Calculated properties

[HSE06 on r²SCAN geometries] amorphous InGaZnO4 (cooled at 3 K/ps), Ga atom (bonded to 4 O; 3.84 Å from the defect) at interstitial H (charge +1; as a hydroxyl; nearest metals Zn at 2.4 Å, In at 2.6 Å, In at 2.7 Å, In at 2.8 Å and In at 2.8 Å) (remark: such values missed their lab check; a learned potential made the glass): ⁷¹Ga quadrupolar coupling constant C_Q = -13.8 MHz